Calculated properties

[DFT-r2SCAN] B_Si at the (101) twin boundary in C54 TiSi₂, substituting for Si on the boundary plane, one solute atom per 0.80 nm², with a the shortest axis and c the longest (remark: not checked against measurements): segregation energy relative to a substitutional site in bulk TiSi₂ (negative = favorable segregation) = -0.76 eV